| Crystal | Space group | System | Functional | Near-Fermi-level density of states (DOS, window half-width ≈ 0.4 eV) [states/eV per atom] | Strain energy Es [meV/atom] | Mean in-plane normal stress in the tension-positive convention [GPa] |
|---|---|---|---|---|---|---|
| Hf3TaS2Te5Se | Pm | +3% (010) biaxial strain, out-of-plane dimension fixed | rVV10 | 0.420 | 10.53 | 1.847 |